r²SCAN predicts that interstitial H in amorphous InGaZnO4 (charge +1, as a hydroxyl whose O is bonded to Ga at 1.87 Å, Zn at 2.09 Å, Zn at 2.09 Å, with the next O 1.76 Å from H) (remark: a learned potential made the glass; this method's wavenumbers just missed their lab check) has a harmonic O-H stretching frequency of 3049 1/cm, a d(O–H) of 1.000 angstrom and a Bader charge of the hydrogen atom of 0.63 e.
r²SCAN gives interstitial H in a non-crystalline In-Ga-Zn mixed oxide (In:Ga:Zn = 2:1:1 by moles of metal) (charge state +1, hydroxyl group, bonds O–Ga 1.98 Å, O–Zn 2.26 Å, O–In 2.28 Å, nearest H···O contact 1.55 Å) (remark: a learned potential made the glass; this method's wavenumbers just missed their lab check) a harmonic O-H stretching frequency of 2725 1/cm, a d(O–H) of 1.016 angstrom and a Bader charge of the hydrogen atom of 0.62 e.
r²SCAN gives amorphous indium silicon oxide (In:Si = 5:1 in atomic ratio) with interstitial hydrogen (H in a hydroxyl, charge state q = -1, hydroxyl O attached to Si at 1.67 Å and to In at 2.24 Å, next O 1.74 Å from this H) (remark: a learned potential made the glass; this method's wavenumbers just missed their lab check) a harmonic O-H stretching frequency of 2957 1/cm, a d(O–H) of 1.004 angstrom and a Bader charge of the hydrogen atom of 0.66 e.
r²SCAN predicts that amorphous indium gallium oxide (In:Ga = 3:1 in atomic ratio) with interstitial hydrogen (q = +1, H attached to an O that binds In at 2.18 Å, 2.21 Å and 2.24 Å, with the second-nearest O 1.78 Å from H) (remark: a learned potential made the glass; this method's wavenumbers just missed their lab check) has a harmonic O-H stretching frequency of 3289 1/cm, a d(O–H) of 0.988 angstrom and a Bader charge of the hydrogen atom of 0.60 e.
r²SCAN predicts that interstitial H in a non-crystalline In-Ga-Zn mixed oxide (In:Ga:Zn = 3:2:1 by moles of metal) (net charge -1, hydroxide with In–O = 2.11 and 2.33 Å, Ga–O = 2.15 Å, shortest noncovalent H···O distance 1.95 Å) (remark: a learned potential made the glass; this method's wavenumbers just missed their lab check) has a harmonic O-H stretching frequency of 3413 1/cm, a d(O–H) of 0.982 angstrom and a Bader charge of the hydrogen atom of 0.61 e.
r²SCAN predicts that interstitial H in a non-crystalline In-Ga-Zn mixed oxide (In:Ga:Zn = 2:3:1 by moles of metal) (net charge -1, hydroxide with Ga–O = 2.01 and 2.14 Å, Zn–O = 2.05 Å, shortest noncovalent H···O distance 1.75 Å) (remark: a learned potential made the glass; this method's wavenumbers just missed their lab check) has a harmonic O-H stretching frequency of 3048 1/cm, a d(O–H) of 1.000 angstrom and a Bader charge of the hydrogen atom of 0.63 e.
r²SCAN predicts that interstitial H in a non-crystalline In-Ga-Zn mixed oxide (In:Ga:Zn = 10:1:1 by moles of metal) (q = -1, H attached to an O that binds In at 2.19 Å, 2.39 Å and 2.42 Å, with the second-nearest O 2.38 Å from H) (remark: a learned potential made the glass; this method's wavenumbers just missed their lab check) has a harmonic O-H stretching frequency of 3556 1/cm, a d(O–H) of 0.972 angstrom and a Bader charge of the hydrogen atom of 0.52 e.
r²SCAN predicts that amorphous indium gallium oxide (In:Ga = 1:5 in atomic ratio) with interstitial hydrogen (q = +1, hydroxyl site: O coordinated by Ga (1.91 Å), Ga (1.97 Å), next O 1.73 Å away from H) (remark: a learned potential made the glass; this method's wavenumbers just missed their lab check) has a harmonic O-H stretching frequency of 3075 1/cm, a d(O–H) of 0.999 angstrom and a Bader charge of the hydrogen atom of 0.62 e.
r²SCAN predicts that amorphous gallium zinc oxide (Ga:Zn = 1:2 in atomic ratio) with interstitial hydrogen (H in a hydroxyl, charge state q = +1, hydroxyl O attached to Ga at 1.88 Å and to Zn at 1.96 Å, next O 1.67 Å from this H) (remark: a learned potential made the glass; this method's wavenumbers just missed their lab check) has a harmonic O-H stretching frequency of 3147 1/cm, a d(O–H) of 0.992 angstrom and a Bader charge of the hydrogen atom of 0.62 e.
r²SCAN gives interstitial H in a non-crystalline In-Ga-Zn mixed oxide (In:Ga:Zn = 1:1:2 by moles of metal) (q = +1, hydroxyl site: O coordinated by Zn (1.92 Å), Zn (2.01 Å), In (2.45 Å), next O 1.74 Å away from H) (remark: a learned potential made the glass; this method's wavenumbers just missed their lab check) a harmonic O-H stretching frequency of 3268 1/cm, a d(O–H) of 0.988 angstrom and a Bader charge of the hydrogen atom of 0.62 e.
r²SCAN predicts that interstitial H in a non-crystalline In-Ga-Zn mixed oxide (In:Ga:Zn = 4:2:3 by moles of metal) (H in a hydroxyl, charge state q = +1, hydroxyl O attached to Zn at 1.95 Å and to In at 2.10 Å, next O 1.55 Å from this H) (remark: a learned potential made the glass; this method's wavenumbers just missed their lab check) has a harmonic O-H stretching frequency of 2852 1/cm, a d(O–H) of 1.007 angstrom and a Bader charge of the hydrogen atom of 0.62 e.
r²SCAN predicts that H interstitial in amorphous Ga2O3 (q = +1, H attached to an O that binds Ga at 2.00 Å, 2.00 Å and 2.32 Å, with the second-nearest O 1.57 Å from H) (remark: a learned potential made the glass; this method's wavenumbers just missed their lab check) has a harmonic O-H stretching frequency of 2893 1/cm, a d(O–H) of 1.006 angstrom and a Bader charge of the hydrogen atom of 0.62 e.
r²SCAN predicts that interstitial H in a non-crystalline In-Ga-Zn mixed oxide (In:Ga:Zn = 2:2:1 by moles of metal) (net charge -1, hydroxide with Zn–O = 2.05 and 2.21 Å, In–O = 2.21 Å, shortest noncovalent H···O distance 1.88 Å) (remark: a learned potential made the glass; this method's wavenumbers just missed their lab check) has a harmonic O-H stretching frequency of 3327 1/cm, a d(O–H) of 0.986 angstrom and a Bader charge of the hydrogen atom of 0.60 e.
r²SCAN predicts that amorphous indium zinc oxide (In:Zn = 5:1 in atomic ratio) with interstitial hydrogen (charge state -1, H forms a hydroxyl on an O with one Zn (2.15 Å) and two In neighbours (2.27, 2.35 Å), nearest other O 1.81 Å from H) (remark: a learned potential made the glass; this method's wavenumbers just missed their lab check) has a harmonic O-H stretching frequency of 3397 1/cm, a d(O–H) of 0.982 angstrom and a Bader charge of the hydrogen atom of 0.60 e.
r²SCAN predicts that interstitial H in amorphous In-Ga-Zn oxide (In:Ga:Zn = 3:1:2) (charge +1, as a hydroxyl whose O is bonded to Ga at 1.88 Å, In at 2.24 Å, with the next O 1.51 Å from H) (remark: a learned potential made the glass; this method's wavenumbers just missed their lab check) has a harmonic O-H stretching frequency of 2542 1/cm, a d(O–H) of 1.025 angstrom and a Bader charge of the hydrogen atom of 0.62 e.